Simulation summary

| Crystal | Theory | First-neighbour Pt distance at the step foot [Å] | net Bader charge at the bottom of the step [e] | Absolute value of the Hirshfeld magnetic moment at the step's foot [μB] |
|---|---|---|---|---|
| adsorbed Bi monomer at a type-B step (triangular microfacet) on Pt(111) | GGA-PBEsol | 2.77 | 0.78 | 0.00 |